W substituting for Al at the Σ9 (221)[11̄0] symmetric tilt grain boundary in CsCl-type RuAl, ground-state solute position, one solute per 0.80 nm² of boundary; DFT-r2SCAN; minimum W-Ru distance from the solute 2.49 Å; minimum W-Al distance from the solute 2.83 Å; Bader charge of the W solute 0.80 e; V_Voronoi of the W solute 14.3 Å³